Zn$_3$O$_2$S [No. 44], under 6 GPa
functional: GGA-PBE
electron effective mass m*: 0.14 mₑ

NbI4 [P4/mcc]
functional: MACE-MPA-0 (machine-learned potential)
remark: doubtful: it relaxed to a cell whose proportions differ from the given one's by over 8%
formation energy: -0.53 eV per atom
experiment: NbI4 (Cmc21): formation enthalpy = -260 kJ/mol, or -0.539 eV/atom

NbReS4 [P-3m1]
functional: PBE+D3(BJ)
volume per atom: 17.9 A^3/atom

ordered Ga$_{0.2}$Al$_{0.8}$P [No. 44], uniaxially strained by -0.5% along [010]
functional: LAK
remark: doubtful
electron effective mass m*: 0.35 mₑ

GeBi$_4$Te$_7$ [No. 164], +4.5% [11$\bar{2}$0]/[1$\bar{1}$00] shear strain
functional: LDA
remark: doubtful: the gap is so narrow that the bands may be inverted
hole eff. mass (directional harmonic avg.): 0.078 mₑ

mercury zinc telluride (Hg$_2$ZnTe$_3$) [No. 5], uniaxially strained by +1% along [100]
functional: r2SCAN+SOC
volume per atom: 30.8 A^3/atom

ordered GaTe$_{0.25}$Se$_{0.5}$S$_{0.25}$ [No. 156], P3m1-ordered, unlike-pair fraction 0%
functional: r2SCAN+D3(BJ)
remark: doubtful: it includes the strain energy of another functional's geometry
E$_{rel}$ (reference: P3m1 ordering, 25% unlike pairs): 0.324 meV per atom

TiMoN2 [P3m1]
functional: PW91
D(E) averaged from about 0.2 eV below to about 0.2 eV above E$_F$: 0.445 states/eV per atom
⟨v$_F$⟩: 2.482 10⁵ m/s

ordered Ga$_{0.75}$Al$_{0.25}$P$_{0.5}$Sb$_{0.5}$ [No. 25], in the unit cell of Ga$_3$AlAs$_2$Sb$_2$
functional: GGA-PBEsol
remark: doubtful: the gap is so narrow that the bands may be crossed or inverted
theoretical band gap: 0.05 eV

RhCo$_3$ intermetallic [No. 187]
functional: GGA-PBE
lattice parameter a: 2.591 Å
lattice parameter c: 8.197 Å
density: 9.743 g/cm^3
nearest-neighbor distance averaged over all atoms: 2.498 Å

hafnium tin oxide (HfSnO$_4$) [No. 65], ε = +2% along [010], all other strain components zero
functional: GGA-PBEsol
theoretical lowest direct bandgap: 2.194 eV

ordered SnZr$_{0.5}$Ti$_{0.5}$O$_2$S [No. 107]
functional: HSE
theoretical lowest direct bandgap: 1.796 eV